{"formula": "Mo3W4", "sg": "R-3m", "case": "-1.2% biaxial strain in the (0001) plane", "xc": "HSE06 hybrid DFT", "calculated band-gap energy [eV]": 0.00}